| crystal | system | functional | remark | result |
|---|---|---|---|---|
| a-InGaZnO₄ obtained at a quenching rate of 270 K ps⁻¹ | In atom (bonded to 5 O at 2.02 to 2.31 Å), sample 5, generated by quenching, no defect introduced | r²SCAN | such values missed their lab check, which had only other elements; a learned potential made the glass | nuclear quadrupole interaction constant C_Q(¹¹⁵In) 281 MHz; electric field gradient asymmetry parameter 0.88 |
| rutile TiO2 with 1 Al for Ti and 1 interstitial H in 8 formula units | lowest arrangement found, (001) film at +2% biaxial strain, space group P1, the ideal rutile cell's axes a ≤ b | GGA-PBEsol | not checked against measurements; the cell is polar, so this may be a frozen ferroelectric's response; undoped rutile TiO2 comes out much too soft; includes local shifts around the defects | polarization P from ionic displacements and formal charges 15.6 μC/cm² |
| amorphous oxide of Ga and Zn in the atomic ratio 1:1 | Ga atom (neighbours O at 1.92, 1.96, 2.02, 2.08, 2.10 and 2.21 Å; nearest metal Zn at 2.96 Å; 4.66 Å from the defect) at an O vacancy (charge +1; the missing O was bonded to 1 Ga and 2 Zn; nearest metals Zn at 1.7 Å, Ga at 1.9 Å, Zn at 2.1 Å, Ga at 3.1 Å and Ga at 3.4 Å) | HSE06 on r²SCAN geometries | a learned potential made the glass; this form is never the stable one in HSE06 | atomic s spin population ρs in the PAW sphere 0.001 electrons; on-site p spin magnetisation within the PAW radius 0.001 electrons; d spin density integrated over the atom's PAW sphere 0.000 electrons |
| In-Ga-Zn oxide (amorphous, 1:1:4 metal atomic ratio) | Zn atom (bonded to 4 O at 1.92 to 1.99 Å), sample 4, generated by quenching, no defect introduced | r²SCAN with semicore states | such values missed their lab check; a learned potential made the glass | electric quadrupole interaction constant C_Q(⁶⁷Zn) -20.7 MHz |
| polar orthorhombic (Pca21) HfO2 with Lu on 6.25% of the cation sites and Nb on 6.25% of the cation sites | stress-free, one quasi-random Hf28Lu2Nb2O64 cell | r²SCAN+rVV10 | - | mean Z* of Lu 3.91 e; mean Z* of Hf 5.23 e; mean Z* of Nb 6.17 e; mean Z* of O -2.60 e |
| CCC(a) → C2(a) + C(a) on TiAl(110) (γ phase, Al-terminated) | - | RPBE//rev-vdW-DF2 | not checked against measurements | reaction energy relative to isolated adsorbed species, without coadsorbate interactions 0.53 eV |
| an adlayer of SiCl on Si-terminated NiSi2(111) | 1.15 nm² cell | r²SCAN+rVV10//rev-vdW-DF2 | not checked against measurements; lies above a mixture of thinner and denser layers in rev-vdW-DF2 | E_f/adsorbate (mean) at 1.7 per nm², gas references SiH₄, HCl and H₂ -1.21 eV; E_f/adsorbate (mean) at 6.1 per nm², gas references SiH₄, HCl and H₂ -1.19 eV; E_f/adsorbate (mean) at 9.5 per nm², gas references SiH₄, HCl and H₂ -0.94 eV |
| amorphous In-Ga oxide (In:Ga = 3:1) | In atom (bonded to 5 O; 2.90 Å from the defect) at interstitial H (charge +1; as a hydroxyl; nearest metals In at 2.5 Å, In at 2.7 Å, In at 2.7 Å, In at 2.9 Å and In at 3.0 Å) | r²SCAN | not checked against measurements; a learned potential made the glass; includes a lasting rearrangement of the glass; without the cell's charged background, about 0.2 eV higher per unit of positive charge; with the core hole its sign may differ | In 1s binding energy shift without final-state effects, relative to the In average in the defect-free film 0.37 eV; In 1s BE shift (initial state only, same atom, defective minus pristine) -0.20 eV |
| SiClN(CH₃)₂* → N(CH₃)₂* + SiCl* reaction on silicon-terminated IrSi(011) (axes b < a < c) | - | optB88-vdW//rev-vdW-DF2 | not checked against measurements | reaction energy relative to isolated adsorbed species, without coadsorbate interactions 0.71 eV |
| reaction CHNH2* → CHNH* + H* on Si-terminated ZrSi2(021) (axes c < a < b) | - | harmonic transition-state theory on rev-vdW-DF2 | this method missed its lab check on barriers | log10 of the forward rate coefficient in s⁻¹ at 200 °C 6.2; log10 of the forward rate coefficient in s⁻¹ at 300 °C 7.4; log10 of the forward rate coefficient in s⁻¹ at 400 °C 8.2; log10(k_rev/s⁻¹) at 300 °C, per site at unit coverages 3.7 |
| Pt(111) (clean surface) | trichloro(cyclopentadienyl)hafnium adsorbed, A = 1.07 nm² per cell | r²SCAN+rVV10 | its electronic state is in doubt | molecular adsorption energy, E(surface + molecule) − E(surface) − E(molecule) -2.00 eV |
| Ruddlesden-Popper Sr4Ti3O10 | (001) film clamped to the lattice of SrVO3, space group Cmce, the ideal Ruddlesden-Popper cell's axes a ≤ b | PBEsol on r²SCAN+rVV10 geometries | not checked against measurements | a-axis Born effective charge averaged over the O atoms -3.18 e; mean oxygen dynamical effective charge along the b axis -3.18 e; mean Born effective charge Z*cc of O -2.85 e |
| baddeleyite-type HfO₂ | V_O–Sn_Hf center, charge +1, spin 1/2, on the O site with 3 Hf at a mean 2.08 Å, about C1 symmetry, nucleus: Hf with 6 O at 2.01 to 2.21 Å, 3.38 Å from the atom with the most spin | HSE | this charge is never the stable one; the isotropic part lacks core polarization | ¹⁷⁷Hf principal hyperfine coupling constant (smallest in magnitude) 10.5 MHz; intermediate-magnitude principal value of the ¹⁷⁷Hf hyperfine tensor 11.1 MHz; ¹⁷⁷Hf HFC principal value Aii (greatest in magnitude) 15.0 MHz |
| bare Ir(111) | surface Ir atom (bonded to 9 Ir, and to S of the adsorbate; 0.1 Å above the adsorbate-free surface's top heavy atom) beside intact adsorbed EtSH, coverage 0.98 per nm² | RPBE ΔSCF on r²SCAN+rVV10 geometries | its lab check passed, but had no case like this | Ir 4f7/2 XPS peak position on a Fermi-referenced binding-energy scale calibrated with one measured line 60.68 eV; iridium 4f7/2 core-electron binding energy shift (ΔCEBE) from the same level in the substrate -0.13 eV |
| Ru(0001), with a quarter layer of O in hcp hollows (2×2) | surface O atom (bonded to 3 Ru, and to Hf of the adsorbate; 0.5 Å above the adsorbate-free surface's top heavy atom) beside the adsorbed product of the step HfCl4 → HfCl3* + Cl*, coverage 0.99 per nm² | RPBE ΔSCF on r²SCAN+rVV10 geometries | its lab check passed, but had no case like this; the product may have lower forms | O 1s XPS peak position on a Fermi-referenced binding-energy scale calibrated with one measured line 530.22 eV |
| gaseous RuCl2(CO)2⁻ | doublet, anion of: dicarbonyldichlororuthenium | ωB97X-D3(BJ) | - | centre-to-ligand Ru–Cl distance 2.401 Å; centre-to-ligand Ru–C distance 1.847 Å; C-Ru-C bond angle 92 degrees; C-Ru-Cl bond angle (min.) 88 degrees; largest C–Ru–Cl bond angle 180 degrees; Cl-Ru-Cl bond angle 91 degrees |
| Si | Clᵢ–V_Si center, global-minimum configuration found for each charge state | HSE | the spin is unsure | (0/+) level relative to the valence band maximum 0.76 eV; pressure coefficient of the (+1/0) charge transition level with respect to the valence band edge 9 meV/GPa; shift per unit pressure of the (+1/0) trap depth measured from the conduction band edge, EC − ET -26 meV/GPa |
| O vacancy near the amorphous HfO₂/amorphous InGaZnO₄ interface | layer: amorphous InGaZnO₄, distance from interface 2: 6.5 Å, bonded atoms: 1 Ga + 1 In + 1 Zn, Fermi level: VBM of a-InGaZnO₄, reference: O₂ molecules | HSE | one site in one model; a nearby site is lower; a lower state of another sort isn't counted; a lower structure may be missing; not checked against measurements | E_form(q = +2) -0.31 eV |
| In-Ga-Zn oxide (amorphous, 1:2:1 metal atomic ratio) | Ga atom (bonded to 5 O; 3.98 Å from the defect) at an O vacancy (charge +2; the missing O was bonded to 3 Ga; nearest metals Ga at 2.0 Å, Ga at 2.1 Å, Ga at 2.2 Å, Zn at 2.7 Å and Zn at 3.1 Å) | r²SCAN | not checked against measurements; a learned potential made the glass; without the cell's charged background, about 0.2 eV higher per unit of positive charge; with the core hole its sign may differ | Ga 1s binding energy shift without final-state effects, relative to the Ga average in the defect-free film 0.05 eV; Ga 1s BE shift (initial state only, same atom, defective minus pristine) -0.01 eV |
| Ba-substituted Pbca ZrO₂ (antipolar orthorhombic), Ba/(all cations) = 3.12%, compensating O vacancy site fraction = 1.56% | in-plane cell vectors of the polar phase's (001) plane scaled by -1% biaxial strain, own orientation of lowest energy, one special quasi-random Zr₃₁BaO₆₃ cell | GGA-PBEsol | not checked against measurements | shortest cell edge in the pseudocubic setting 5.002 Å; bpc (apc ≤ bpc ≤ cpc) 5.128 Å; longest edge of the pseudocubic cell 5.223 Å |
| Re–Bi pair (neutral atoms, isolated) | lowest state found, E(AB) − E(A) − E(B) | scalar-relativistic r²SCAN | not checked against measurements | V(r = 1 Å) 367.8 eV; V(r = 1.1 Å) 236.9 eV |
| the gas-phase dissociation SiMe3(CH2Ph) → SiMe3 + CH2Ph | - | ωB97M-V//ωB97X-D3(BJ) | not checked against measurements | bond dissociation energy (BDE) at 0 K 3.54 eV |
| AlN(0001) (initially 0.75 ML NH₂ + 0.25 ML NH₃ filling the Al top sites) with 3.0 Br atoms per nm² in place of NH₂ | surface area of 1.00 nm² per cell | r²SCAN+rVV10 | a rebuilt layer, which a real surface needn't reach; the polar slab has an unscreened field | highest occupied state of the slab's upper half relative to the vacuum level -6.43 eV; LUMO level of the upper half of the slab relative to vacuum -2.15 eV |
| the gas-phase ion-pair formation e⁻ + ZrOCl2 → ZrCl2⁺ + O⁻ + e⁻ | - | PBE0-D3(BJ)//ωB97X-D3(BJ) | not checked against measurements | thermochemical reaction threshold ΔE(0 K) 13.23 eV |